{"formula": "(101) TlNbSe3 surface", "sg": "Pnma", "xc": "r2SCAN+rVV10", "specific surface energy [J/m^2]": 0.4}
{"formula": "(010) β-SeO2 surface", "sg": "Pmc2_1", "xc": "r2SCAN+rVV10", "specific surface energy [J/m^2]": 0.4}
{"formula": "BaYAlTiO6", "sg": "Pc", "case": "(010) surface", "xc": "r²SCAN", "specific surface energy [J/m^2]": 1.1}
{"formula": "RuP4", "sg": "C2/c", "case": "(102) surface", "xc": "r²SCAN", "specific surface energy [J/m^2]": 1.3}